First-principles data

NiTiBaAs$_{2}$(100) slab (I$\bar{4}$m2), film thickness 6.0 Å / PET-OMat-S (machine-learned potential) / surface formation energy 1.05 J/m2
RbSb (P212121), (001) surface, 6.4 Å film / r2SCAN / surface formation energy 0.17 J/m2
MnNi3 (R-3m), (0001) surface, 10.1 Å film / r2SCAN / surface formation energy 2.13 J/m2
calcium zinc oxysulfide(11$\bar{2}$0) slab (P6$_{3}$mc), film thickness 9.3 Å / LDA (remark: doubtful: it includes the strain energy of another functional's geometry) / surface formation energy 0.91 J/m2
Zn$_{4}$ZrHf(100) slab (Immm), film thickness 4.3 Å / HISS (remark: doubtful: it includes the strain energy of another functional's geometry) / surface formation energy 1.65 J/m2
IrMgP(100) slab (Pnma), film thickness 9.5 Å / r2SCAN+SOC (remark: doubtful: it includes the strain energy of another functional's geometry) / surface formation energy 1.33 J/m2
ZnCu$_{2}$Sc$_{2}$(100) slab (P4/mbm), film thickness 10.5 Å / PBEsol / surface formation energy 1.55 J/m2
Co$_{2}$Fe$_{5}$(0001) slab (R$\bar{3}$m), film thickness 11.3 Å / vdW-DF2 (remark: doubtful: it includes the strain energy of another functional's geometry) / surface formation energy 2.33 J/m2
RuLaNAs(100) slab (P4/nmm), film thickness 4.0 Å / PBEsol / surface formation energy 1.23 J/m2
chromium dibromide(001) slab (P4$_{2}$/mnm), film thickness 7.5 Å / vdW-DF2 (remark: doubtful: it includes the strain energy of another functional's geometry) / surface formation energy 0.48 J/m2
ZnCu$_{4}$La$_{5}$(101) slab (P4/mmm), film thickness 14.1 Å / r2SCAN+rVV10 / surface formation energy 1.18 J/m2
AlScGe(100) slab (P4/nmm), film thickness 11.6 Å / r2SCAN+SOC / surface formation energy 1.22 J/m2
Al$_{2}$Zn$_{4}$Sc$_{3}$(001) slab (C2/m), film thickness 7.3 Å / N12 (remark: doubtful: it includes the strain energy of another functional's geometry) / surface formation energy 1.42 J/m2
BiInTe$_{2}$(11$\bar{2}$0) slab (R3m), film thickness 11.0 Å / SevenNet-0 (machine-learned potential) / surface formation energy 0.20 J/m2
AuV$_{4}$C$_{2}$S(11$\bar{2}$0) slab (P$\bar{6}$m2), film thickness 6.0 Å / SevenNet-0 (machine-learned potential) / surface formation energy 1.92 J/m2
AlPdMg$_{2}$(0001) slab (P6$_{3}$/mmc), film thickness 17.2 Å / r2SCAN / surface formation energy 0.84 J/m2